Computed values

We ran r2SCAN+U on Zn2GaV3O8 (R-3) (300 K) and found that its phonon frequency below which 50% of the heat is carried for a grain size of 100 nm is 102 cm⁻¹ and its phonon frequency below which 90% of the heat is carried for a grain size of 100 nm is 237 cm⁻¹.
When electrons in ZnMoN2 (P63/mmc) is calculated with HSE06+SOC, the thermopower S with 1e+18 carriers/cm³ at 900 K is -616 uV/K, the thermopower S with 1e+19 carriers/cm³ at 900 K is -513 uV/K, the thermopower S with 1e+20 carriers/cm³ at 900 K is -318 uV/K and the thermopower S with 1e+21 carriers/cm³ at 900 K is -146 uV/K.
We ran DFT-r2SCAN on La3CoAlS7 (P63) and found that its cell volume per atom is 23 A^3/atom.
When Cu2HgSiS4 (I-42m) is calculated with DFT-r2SCAN, the root mean square displacement (RMSD) of mercury atoms along a single axis at 0 K is 4.3 pm and the root mean square displacement (RMSD) of mercury atoms along a single axis at room temperature is 14.0 pm.
We ran DFT-r2SCAN on Be2Si2As3P (C2) and found that its NLO coefficient d_powder is 21.4 pm/V, its largest nonlinear optical coefficient d with fundamental and second harmonic polarised in the same direction is 32.1 pm/V and its Miller coefficient is 0.036 pm/V.
When n-type carriers in AgTi2(PO4)3 (R-3c) is calculated with HSE06+SOC (remark: The electrons are so heavy that they may hop rather than move in bands, which the calculation assumes), the maximum PF/τ at room temperature is 4.1 ×10¹⁰ W/(m K² s), the maximum PF/τ at 600 K is 6.4 ×10¹⁰ W/(m K² s) and the maximum PF/τ at 900 K is 7.3 ×10¹⁰ W/(m K² s).
When MgInGaTe4 (I-4) is calculated with r2SCAN+SOC, the intrinsic conductivity per unit relaxation time (σ/τ) at T = 900 K is 0.00072 ×10¹⁸ per Ω m s.
We ran DFT-r2SCAN on MnBPO (Pmc21) (remark: has imaginary modes; without LO-TO splitting) and found that its highest-frequency Γ mode without LO–TO splitting is 938 cm⁻¹.
When RbIn3Cr2O8(OH)6 (R-3m) is calculated with DFT-r2SCAN, the highest infrared-active longitudinal optical mode frequency is 3637 cm⁻¹.
When Rb3Lu(PO4)2 (P-3m1) is calculated with DFT-r2SCAN (remark: has imaginary modes), the total (electronic + ionic) dielectric constant is 11.
When Li2TaNbO6 (R3) is calculated with DFT-r2SCAN, the elastic constant C15 is 0.7 GPa.
We ran DFT-r2SCAN on BaRh2O6 (P-31m) (remark: without LO-TO splitting) and found that its highest-frequency Γ mode without LO–TO splitting is 663 cm⁻¹.
When Sr2GeSe4 (P21) is calculated with r2SCAN+rVV10 and r2SCAN (remark: signs depend on the cell's orientation), the piezoelectric strain coefficient d34 is 2.7 pC/N and the piezoelectric strain coefficient d36 is 1.1 pC/N.
We ran DFT-r2SCAN on kuksite (Pb3Zn3(TeO6)(PO4)2) and found that its highest linear electro-optical (Pockels) coefficient is 8.66 pm/V, its maximum n³r is 62.5 pm/V and its largest electro-optic n³r normalised to the permittivity along the field is 2.84 pm/V.
We ran HSE06+SOC on La4N2S3 (Pnnm) and found that its intrinsic a-axis thermopower at 900 K is -382 uV/K, its undoped thermopower at 900 K with ∇T along b is -1163 uV/K and its undoped c-axis Seebeck coefficient at 900 K is 176 uV/K.
We ran DFT-r2SCAN on SrGaS3 (P-1) and found that its root mean square displacement (RMSD) of Sr along the crystallographic a axis at 298 K is 0.128 Å, its RMS atomic displacement (Sr, b axis, 298 K) is 0.118 Å, its rms displacement of Sr along c at 298 K is 0.147 Å, its root mean square displacement (RMSD) of Ga along the crystallographic a axis at 298 K is 0.129 Å, its RMS atomic displacement (Ga, b axis, 298 K) is 0.103 Å and its rms displacement of Ga along c at 298 K is 0.099 Å.